Calculated properties

DFT-r2SCAN gives Sc3MgH6 in #164 a mean atomic volume of 10.5 Å³ per atom.

r²SCAN linear response predicts that TiTc2O6 in #162 has a θCW (linear response) of -2171 K.

r²SCAN+rVV10 gives Hg2SnS4 in #82 a mean atomic volume of 25.0 Å³ per atom.

DFT-r2SCAN predicts that InAlSnCl6 in #7 has a mass per unit volume of 2.62 g/cm^3, a formation energy ΔEcp relative to the most competing phases of 24 meV per atom and a cohesive energy of 3.30 eV atom⁻¹.

r²SCAN+rVV10 predicts that rhombohedral CsGeCl3 has a mean atomic volume of 30.7 Å³ per atom.

DFT-PBE predicts that CaLa3CuBi4 in #160 has a mean atomic volume of 33.3 Å³ per atom.

r²SCAN+rVV10 predicts that KBaMgF5 in P4/nmm has a formation energy from the elements of -3.83 eV atom⁻¹.

r²SCAN+rVV10 predicts that Sr2MgP2 in #14 has a magnetic moment per atom of 0.00 μ_B/atom.